Simulation summary

* KCr3O8 (space group C2/m, monoclinic), under uniaxial strain of -1% in the [001] direction: GGA-PBE mean electron mass 1.12 electron masses
* BeZnSeTe (space group P3m1, trigonal), +1.5% (0001) biaxial strain: PET-OMat-S (machine-learned potential) volume 23.7 Å³ per atom
* Cu7Al (space group P2/m, monoclinic): GGA-PBEsol theoretical band gap 0.00 eV
* V3RhB3 (space group Cmcm, orthorhombic): GGA-PBE largest spin moment on one atom 0.000 μB